Computed values

When the Si–C complex (SiAl–CO) in α-alumina (charge +1, spin 1, about C1 symmetry, nucleus: Al with 5 O at 1.83 to 2.03 Å and 1 C at 2.14 Å, 2.14 Å from the atom with the most spin) is calculated with DD-PBE0 on HSE06 geometries, the e²qQ/h of ²⁷Al is 3.31 MHz and the N↑ − N↓ in the atom's Voronoi cell is 0.038 electrons.
When the Zr–Be complex (ZrAl–BeAl) in w-aluminum nitride (charge +1, spin 1/2, about C1 symmetry, nucleus: Al with 4 N at 1.87 to 1.90 Å, 1.89 Å from the atom with the most spin, the lower in isotropic coupling's size of 2 such) is calculated with r2SCAN on HSE06 geometries, the e²qQ/h of ²⁷Al is 4.89 MHz and the N↑ − N↓ in the atom's Voronoi cell is -0.003 electrons.